G0W0+BSE predicts that Cl3InK in R3, no. 146 has a binding energy of the lowest direct exciton of 0.814 eV, an energy of the lowest bright exciton of 4.011 eV and a refractive index at 589 nm with excitons of 1.842.

G0W0+BSE gives montroydite (HgO) (ε_biax = -1% in the (001) plane) a binding energy of the lowest direct exciton of 0.537 eV.

G0W0+BSE predicts that GeHf2O8Zr in C222, no. 21 has a binding energy of the lowest direct exciton of 0.791 eV, an energy of the lowest bright exciton of 5.127 eV and a refractive index at 589 nm with excitons of 2.063.

G0W0+BSE gives O3SiZn in Amm2, no. 38 a binding energy of the lowest direct exciton of 0.803 eV and a refractive index at 589 nm with excitons of 1.623. In experiments on O3SiZn (amorphous), the refractive index is 1.65 (at 589 nm).

HSE06+BSE predicts that Rb2S4ScY in P-3m1, no. 164 has a binding energy of the lowest direct exciton of 0.712 eV, an energy of the lowest bright exciton of 2.866 eV and a refractive index at 589 nm with excitons of 2.507.

HSE06+BSE predicts that Cl4Pb in I-42m, no. 121 (at 3 GPa) has a binding energy of the lowest direct exciton of 0.782 eV and an energy of the lowest bright exciton of 2.118 eV.

G0W0+BSE gives Cl6CsPbTl in P312, no. 149 a binding energy of the lowest direct exciton of 1.424 eV, an energy of the lowest bright exciton of 3.491 eV and a refractive index at 589 nm with excitons of 1.762.

HSE06+BSE predicts that Cs2HfF6 in P-3m1 (on the lattice of Fr2HfF6) has a binding energy of the lowest direct exciton of 2.949 eV, an energy of the lowest bright exciton of 6.815 eV and a refractive index at 589 nm with excitons of 1.576.

HSE06+BSE predicts that KNbO6Y2 in C2/m, no. 12 has a binding energy of the lowest direct exciton of 1.060 eV, an energy of the lowest bright exciton of 4.429 eV and a refractive index at 589 nm with excitons of 2.051.

HSE06+BSE gives AlN4Sc2Y in P3m1, no. 156 (at the lattice parameters of Sc2InAlN4) a binding energy of the lowest direct exciton of 0.350 eV, an energy of the lowest bright exciton of 3.622 eV and a refractive index at 589 nm with excitons of 2.605.

G0W0+BSE predicts that LiN3 in R-3m has a binding energy of the lowest direct exciton of 3.373 eV and a refractive index at 589 nm with excitons of 1.672.

G0W0+BSE predicts that Cs2F5Mo in P4/mmm, no. 123 (remark: not the ground state) has a binding energy of the lowest direct exciton of 4.056 eV.

HSE06+BSE predicts that cristobalite-type AlO4P in I-4, no. 82 has a binding energy of the lowest direct exciton of 1.547 eV and a refractive index at 589 nm with excitons of 1.547. Experimentally, AlO4P (berlinite, P3121) has a refractive index of 1.524 (at 589 nm).

HSE06+BSE gives Ag3SSe3Ta in R3m, no. 160 (ε_biax = -2.25% in the (0001) plane) a binding energy of the lowest direct exciton of 0.587 eV and an energy of the lowest bright exciton of 2.519 eV.

HSE06+BSE predicts that K2NaNbO8 in I-42m, no. 121 has a binding energy of the lowest direct exciton of 2.809 eV and an energy of the lowest bright exciton of 3.295 eV.

HSE06+BSE gives BrCl5CsGeTl in Imm2, no. 44 a binding energy of the lowest direct exciton of 1.017 eV.